* half-Heusler VCoGe: GGA-PBEsol isotropic shear modulus μ (Hill approximation) 95.56 GPa, VRH Young's modulus 246.6 GPa, relative total energy (P4/nmm phase taken as zero) -352.4 meV atom⁻¹, polycrystalline Poisson's ratio ν (Hill average) 0.290, v_L (polycrystal) 6.565 km/s
* Ti4TaCu5 (P4/mmm, No. 123): PET-OMat-S (machine-learned potential) isotropic shear modulus μ (Hill approximation) 25.78 GPa, VRH Young's modulus 72.52 GPa, elastic stiffness c11 132.0 GPa, elastic stiffness c12 127.0 GPa, elastic stiffness c13 122.5 GPa, elastic stiffness c33 166.1 GPa
* gadolinium titanate (Gd2Ti2O7) (C2/m, No. 12): rigid-ion Morse (force field) isotropic shear modulus μ (Hill approximation) 41.51 GPa, VRH Young's modulus 109.1 GPa, polycrystalline Poisson's ratio ν (Hill average) 0.315, v_L (polycrystal) 5.472 km/s, polycrystalline transverse sound velocity 2.846 km/s, elastic-constant Debye temperature T_D 381.3 K
* MnCoBi3 (Cmmm, No. 65): MACE-MPA-0 (machine-learned potential) isotropic shear modulus μ (Hill approximation) 13.96 GPa, VRH Young's modulus 37.85 GPa, polycrystalline Poisson's ratio ν (Hill average) 0.356, v_L (polycrystal) 2.490 km/s, polycrystalline transverse sound velocity 1.178 km/s, elastic-constant Debye temperature T_D 135.9 K
* Ga3PAsSb (P3m1, No. 156): PET-OMat-S (machine-learned potential) isotropic shear modulus μ (Hill approximation) 33.67 GPa, VRH Young's modulus 83.93 GPa, elastic stiffness c11 102.4 GPa, elastic stiffness c12 31.11 GPa, elastic stiffness c13 29.11 GPa, elastic stiffness c33 112.8 GPa
* Cs3O4F (I4/mmm): SevenNet-0 (machine-learned potential) isotropic shear modulus μ (Hill approximation) 9.26 GPa, VRH Young's modulus 23.96 GPa, elastic stiffness c11 35.59 GPa, elastic stiffness c12 19.85 GPa, elastic stiffness c13 10.30 GPa, elastic stiffness c33 27.11 GPa
* ScV2O6 (C2/m, No. 12): SevenNet-0 (machine-learned potential) isotropic shear modulus μ (Hill approximation) 27.36 GPa, VRH Young's modulus 73.82 GPa, polycrystalline Poisson's ratio ν (Hill average) 0.349, v_L (polycrystal) 6.132 km/s, polycrystalline transverse sound velocity 2.952 km/s, elastic-constant Debye temperature T_D 407.3 K
* MnCo2In (Fm-3m, No. 225): MACE-MPA-0 (machine-learned potential) isotropic shear modulus μ (Hill approximation) 65.67 GPa, VRH Young's modulus 170.8 GPa, elastic stiffness c11 181.0 GPa, elastic stiffness c12 124.0 GPa, elastic stiffness c44 113.6 GPa, polycrystalline Poisson's ratio ν (Hill average) 0.301
* Ca2SF2 (P-3m1, No. 164): SevenNet-l3i5 (machine-learned potential) isotropic shear modulus μ (Hill approximation) 34.29 GPa, VRH Young's modulus 86.56 GPa, elastic stiffness c11 98.92 GPa, elastic stiffness c12 37.32 GPa, elastic stiffness c13 41.86 GPa, elastic stiffness c33 106.3 GPa
* BaCaMo2O8 (I-4): SevenNet-l3i5 (machine-learned potential) isotropic shear modulus μ (Hill approximation) 21.48 GPa, VRH Young's modulus 57.73 GPa, elastic stiffness c11 99.34 GPa, elastic stiffness c12 48.95 GPa, elastic stiffness c13 44.10 GPa, elastic stiffness c33 83.53 GPa
* Nb5WCr4 (P4/mmm, No. 123): PET-OMat-S (machine-learned potential) isotropic shear modulus μ (Hill approximation) 41.71 GPa, VRH Young's modulus 117.2 GPa, elastic stiffness c11 320.2 GPa, elastic stiffness c12 142.1 GPa, elastic stiffness c13 146.4 GPa, elastic stiffness c33 326.9 GPa
* NaMg5 (P6/mmm, No. 191), on the lattice of SrMg5: SevenNet-l3i5 (machine-learned potential) isotropic shear modulus μ (Hill approximation) 12.12 GPa, VRH Young's modulus 30.86 GPa, elastic stiffness c11 35.88 GPa, elastic stiffness c12 15.55 GPa, elastic stiffness c13 14.08 GPa, elastic stiffness c33 45.98 GPa
* Rb3SbTe4 (I-43m): MACE-MPA-0 (machine-learned potential) isotropic shear modulus μ (Hill approximation) 3.00 GPa, VRH Young's modulus 8.14 GPa, elastic stiffness c11 19.45 GPa, elastic stiffness c12 4.64 GPa, elastic stiffness c44 1.46 GPa, polycrystalline Poisson's ratio ν (Hill average) 0.358
* Li3ClI2 (Imm2, No. 44): PET-MAD-S 1.6 (machine-learned potential) isotropic shear modulus μ (Hill approximation) 5.86 GPa, VRH Young's modulus 15.93 GPa, polycrystalline Poisson's ratio ν (Hill average) 0.359, v_L (polycrystal) 2.951 km/s, polycrystalline transverse sound velocity 1.384 km/s, elastic-constant Debye temperature T_D 152.7 K
* CuSn2 (Fm-3m), on the lattice of IrSn2: HSE12s isotropic shear modulus μ (Hill approximation) 13.54 GPa, VRH Young's modulus 38.63 GPa, elastic stiffness c11 133.6 GPa, elastic stiffness c12 65.31 GPa, elastic stiffness c44 6.45 GPa, polycrystalline Poisson's ratio ν (Hill average) 0.427
* Co4PtNi (P-6m2, No. 187): EAM (force field) isotropic shear modulus μ (Hill approximation) 58.40 GPa, VRH Young's modulus 158.4 GPa, elastic stiffness c11 253.0 GPa, elastic stiffness c12 161.1 GPa, elastic stiffness c13 128.9 GPa, elastic stiffness c33 308.9 GPa
* MnCo5Ga6 (Immm, No. 71): PET-OMat-S (machine-learned potential) isotropic shear modulus μ (Hill approximation) 40.33 GPa, VRH Young's modulus 109.8 GPa, polycrystalline Poisson's ratio ν (Hill average) 0.361, v_L (polycrystal) 4.626 km/s, polycrystalline transverse sound velocity 2.157 km/s, elastic-constant Debye temperature T_D 313.6 K
* Co5Ni (Cmmm, No. 65): SevenNet-0 (machine-learned potential) isotropic shear modulus μ (Hill approximation) 60.73 GPa, VRH Young's modulus 160.7 GPa, polycrystalline Poisson's ratio ν (Hill average) 0.323, v_L (polycrystal) 5.090 km/s, polycrystalline transverse sound velocity 2.603 km/s, elastic-constant Debye temperature T_D 391.4 K
* BaSrCa2S8 (P422): SevenNet-l3i5 (machine-learned potential) isotropic shear modulus μ (Hill approximation) 21.64 GPa, VRH Young's modulus 55.43 GPa, elastic stiffness c11 67.73 GPa, elastic stiffness c12 45.46 GPa, elastic stiffness c13 20.40 GPa, elastic stiffness c33 73.44 GPa
* MgBeGe2P4 (I-4), on the lattice of MgBeSi2P4: PET-OMat-S (machine-learned potential) isotropic shear modulus μ (Hill approximation) 41.75 GPa, VRH Young's modulus 108.4 GPa, elastic stiffness c11 128.1 GPa, elastic stiffness c12 68.98 GPa, elastic stiffness c13 71.52 GPa, elastic stiffness c33 125.7 GPa
* Cd2SiTe4 (I-42m, No. 121), on the lattice of Hg2SiTe4: MACE-MPA-0 (machine-learned potential) isotropic shear modulus μ (Hill approximation) 10.62 GPa, VRH Young's modulus 27.10 GPa, elastic stiffness c11 29.97 GPa, elastic stiffness c12 10.66 GPa, elastic stiffness c13 17.74 GPa, elastic stiffness c33 30.71 GPa
* CoSnBr6 (R-3, No. 148): GGA-PBEsol isotropic shear modulus μ (Hill approximation) 17.58 GPa, VRH Young's modulus 43.19 GPa, elastic stiffness c11 42.20 GPa, elastic stiffness c12 9.65 GPa, elastic stiffness c13 20.59 GPa, elastic stiffness c33 62.82 GPa
* Ruddlesden-Popper Ba2ZrO4: GGA-PBEsol isotropic shear modulus μ (Hill approximation) 58.90 GPa, VRH Young's modulus 151.6 GPa, elastic stiffness c11 232.6 GPa, elastic stiffness c12 56.79 GPa, elastic stiffness c13 71.17 GPa
* AgCuAl3 (Imm2, No. 44): PET-OMat-S (machine-learned potential) isotropic shear modulus μ (Hill approximation) 12.68 GPa, VRH Young's modulus 36.33 GPa, polycrystalline Poisson's ratio ν (Hill average) 0.433, v_L (polycrystal) 4.468 km/s, polycrystalline transverse sound velocity 1.533 km/s, elastic-constant Debye temperature T_D 208.0 K